Crystal; Symmetry; Case; Theory; Remark; Result; experimental value
Al6P5As; P-4m2; -1.6% uniaxial strain along [001]; r2SCAN; -; volume per atom 20.7 Å³/atom; -
RhAg4; I4/m; +1.2% strain applied along the [001] axis; r2SCAN; -; average strain perpendicular to the loading direction -0.480 %; -
Ti2NbRh3; P4/mmm; -; PBEsol; -; "density of states within about 0.2 eV of the Fermi energy 0.995 states/eV per atom; GH 67.41 GPa; isotropic Young's modulus in the Voigt–Reuss–Hill (VRH) scheme 183.6 GPa; C11 332.1 GPa; C12 125.3 GPa; C13 198.1 GPa"; -
Hg4SnPb3S4; P3m1; -; HSE06; doubtful: it relaxed to a cell whose proportions differ from the given one's by over 8%; formation energy per atom -0.24 eV/atom; -
Ti6In2N; Fm-3m; -; PBEsol; -; lowest q = 0 optical phonon frequency ν_opt (minus sign if imaginary) 76.89 1/cm; -
SnPbAuI7; P1; -; MACE-MPA-0+D3(BJ) (machine-learned potential); -; "aggregate shear-wave velocity VS 1.097 km s⁻¹; Debye temperature from elastic constants 108.0 K"; -
MoB2; P6_3/mmc; -; HSE06; without LO-TO splitting; highest-frequency Γ mode without LO–TO splitting 930 1/cm; -
MgNb2S6; C2/m; -; r2SCAN; -; calculated electronic band gap 1.52 eV; -
ZnSe; P6_3/mmc; -; PBEsol; -; "volumetric mass density 6.494 g cm⁻³; average nearest-neighbor distance ⟨dNN⟩ 2.643 Å; length of lattice vector a 3.747 Å; unit-cell edge length c 6.070 Å; minimum nearest-neighbour distance for Zn 2.643 Å"; ZnSe (F-43m): density = 5.27 g/cm³ (300 K)
beta-MoB; -; +1.6% biaxial (001) strain at constant perpendicular cell length; r2SCAN; -; "average nearest-neighbor distance ⟨dNN⟩ 2.094 Å; minimum first-shell distance around B 1.850 Å; longest B bond length in the first coordination shell 1.850 Å"; -
Sc2RuPt; P4/mmm; -; vdW-DF-cx; -; volume per atom 16.6 Å³/atom; -
β-Si3N4; -; biaxially strained by +1% in the (0001) plane; PET-OMat-S (machine-learned potential); -; "energy difference ΔE with respect to the unstrained lattice 3.472 meV per atom; mean biaxial stress (tension positive) 5.176 GPa"; -
Be2CdZn3Te6; P3m1; shear strain of +4.5% between the [1-100] and [11-20] directions; optPBE-vdW; -; calculated Eg (direct) 0.981 eV; -
PbF3; Fm-3m; -; WC; -; volume per atom 22.3 Å³/atom; -
AgCOBr; Pmn2_1; -; HSE06+D3; without LO-TO splitting; highest-frequency Γ mode without LO–TO splitting 2228 1/cm; -
LiZrIrPb; F-43m; -; r2SCAN; doubtful: two programs disagree under PBEsol; conduction-band effective mass 0.84 mₑ; -